Computed values

Within r2SCAN meta-GGA, NaSrTlSn [F-43m] is found to have a formation energy of -0.43 eV per atom.
Within r2SCAN meta-GGA, CaLaPdPt [Amm2] is found to have a formation energy of -0.97 eV per atom.
GdPSeS3 [P-1] was studied in r2SCAN+rVV10, where its formation energy equals -1.14 eV per atom.
Within r2SCAN meta-GGA, Cr3RhP4 [Pm] is found to have a formation energy of -0.58 eV per atom.
Fe2CoPd9 [P4/mmm] was studied in r2SCAN meta-GGA, where its formation energy equals -0.10 eV per atom.
Gd3Cu2Ge4 [C2/m] was studied in r2SCAN meta-GGA, where its formation energy equals -0.74 eV per atom.
Within r2SCAN meta-GGA, Pr4O4S3 [Amm2] is found to have a formation energy of -3.02 eV per atom.
BaPtBiSb [Cmcm] was studied in r2SCAN+rVV10, where its formation energy equals -0.87 eV per atom.
Within r2SCAN meta-GGA, V2CuGa [P4/mmm] is found to have a formation energy of -0.23 eV per atom.
Within r2SCAN meta-GGA, Ni2PtZn [P4/mmm] is found to have a formation energy of -0.26 eV per atom.
Ti6AgSb2 [P-62m] was studied in r2SCAN meta-GGA, where its formation energy equals -0.28 eV per atom.
Na3TbEr2O6 [C2/m] was studied in r2SCAN meta-GGA, where its formation energy equals -3.09 eV per atom.
Within r2SCAN+U, Na2PuBr2Cl4 [C2/m] is found to have a formation energy of -1.92 eV per atom.
Within r2SCAN meta-GGA, SmIrSb [Pnma] is found to have a formation energy of -1.01 eV per atom.
Within r2SCAN+rVV10, KTlPaI6 [P-31c] is found to have a formation energy of -1.16 eV per atom.
TlIn2Br4 [C2/m] was studied in r2SCAN+rVV10, where its formation energy equals -0.81 eV per atom.
Within r2SCAN meta-GGA, CaPdAl3 [P21/m] is found to have a formation energy of -0.57 eV per atom.
Within r2SCAN meta-GGA, CrTa3Se6 [P6322] is found to have a formation energy of -0.93 eV per atom.
Li2HgCdF6 [Cm] was studied in r2SCAN meta-GGA, where its formation energy equals -2.47 eV per atom.
Within r2SCAN+rVV10, Ba2In5As5 [Pnma] is found to have a formation energy of -0.74 eV per atom.
Within r2SCAN meta-GGA, PdPt2Bi [Imma] is found to have a formation energy of -0.07 eV per atom.
VCrGaN [P-3m1] was studied in r2SCAN meta-GGA, where its formation energy equals -0.67 eV per atom.
Within r2SCAN+rVV10, Li2ThSb2 [P-3m1] is found to have a formation energy of -0.90 eV per atom.
Within r2SCAN meta-GGA, Y4Ir3Pd [P4/mmm] is found to have a formation energy of -0.89 eV per atom.
Within r2SCAN+rVV10, C28H22Br4O4 [P-1] is found to have a formation energy of -0.13 eV per atom.
Within r2SCAN+rVV10, K2MnNp2Se6 [C2/m] is found to have a formation energy of -1.47 eV per atom.
BiFeO3 [Pm] was studied in r2SCAN+U, where its formation energy equals -1.53 eV per atom.
Within r2SCAN meta-GGA, La2ZnSi [Imm2] is found to have a formation energy of -0.54 eV per atom.
Sr2AgSn6 [Amm2] was studied in r2SCAN meta-GGA, where its formation energy equals -0.35 eV per atom.
Within r2SCAN meta-GGA, Ba2Mg6Au3 [P-62m] is found to have a formation energy of -0.41 eV per atom.
CsLaCdSe3 [Cmcm] was studied in r2SCAN+rVV10, where its formation energy equals -1.65 eV per atom.
RbBe2AlF8 [R-3m] was studied in r2SCAN meta-GGA, where its formation energy equals -3.56 eV per atom.